Calculated properties

- MoSi2-type Al2Fe: PET-OMAD-S (machine-learned potential) shear modulus (Hill average) 94.25 GPa, Young's modulus (Hill average) 233.1 GPa, elastic constant C11 227.2 GPa, elastic constant C12 122.6 GPa, elastic constant C13 106.2 GPa, elastic constant C33 206.4 GPa
- Mg2Hg3Zn3Te8 (space group P3m1): DFT-PBEsol shear modulus (Hill average) 14.88 GPa, Young's modulus (Hill average) 39.95 GPa, elastic constant C11 63.05 GPa, elastic constant C12 33.50 GPa, elastic constant C13 27.47 GPa, elastic constant C33 78.32 GPa